Calculations on rhombohedral TlAgF$_4$ [R$\bar{3}$m] with r2SCAN yield a net magnetization of 0.00 μB per atom.
With r2SCAN+rVV10, we obtain for the L21 Rh$_2$MnSi(211) surface an electron work function of 4.31 eV.
With HSE06, with r2SCAN's spin-orbit correction, we obtain for tetragonal ZnAl$_2$SnAs$_4$ [I$\bar{4}$2m] (light: sun, lifetime: 1, gap: HSE06, bands: semilocal) a calculated band gap E$_g$ in the photovoltaic cell of 1.52 eV.
With r2SCAN, we obtain for trigonal Mn$_3$CrTe$_6$ [P$\bar{3}$1c] a net magnetization of 1.50 μB per atom.
With r2SCAN, we obtain for triclinic ReSi$_{18}$(NH)$_9$(NH$_2$)N$_{20}$ [P1] a shear modulus μ of 87 GPa and a modulus of elasticity in tension of 204 GPa.
Calculations on triclinic TiCu$_3$Au$_2$ [P$\bar{1}$] with r2SCAN yield a calculated energy band gap of 0.00 eV.
Calculations on CdHf2O5 [Cmcm] with HSE06 yield a calculated direct gap E$_g$^dir of 4.97 eV and a calculated E$_g$ (with SOC) of 4.93 eV.
Calculations on triclinic Ge$_4$Se$_3$S [P$\bar{1}$] with r2SCAN+rVV10 yield a B$_0$ of 29 GPa.
With r2SCAN+rVV10, we obtain for Sc3Se5 [P-1] an enthalpy of formation of -1.82 eV per atom.
With r2SCAN, we obtain for Ag3F8 [P21/c] (remark: the crystal is unstable) an energy required to liberate one F$_2$ molecule of 0.04 eV per molecule.
Calculations on monoclinic CdAlGeAs$_3$ [C2] with r2SCAN+rVV10 yield a ρ of 5.00 g/cc and an atomisation energy per atom of 3.34 eV per atom.
With r2SCAN+rVV10, we obtain for Hg2Sn [Fm-3m] an average volume per atom of 27.4 Å3/atom.
With r2SCAN, we obtain for hexagonal TiFePd$_6$ [P6$_3$/mmc] a spin-spiral energy gain over the lowest collinear state of 0.0 meV per magnetic atom, a spin-spiral twist rate q of 0 ° per nm and a deviation from collinearity of the nearest mutually rotated spins in the spin spiral of 0.00 °.
Calculations on tetragonal Zr$_3$GeO$_8$ [I$\bar{4}$2m] with r2SCAN yield an enthalpy of formation of -3.27 eV per atom.
With r2SCAN, we obtain for trigonal Cd$_3$IrO$_6$ [P$\bar{3}$1c] (remark: the magnetic order is undecided) a largest atomic magnetic moment of 1.10 μ_B and a μ$_{0M}$ of 0.00 T.
With r2SCAN, we obtain for ScCuZnP2 [P3m1] an enthalpy of formation of -0.82 eV per atom.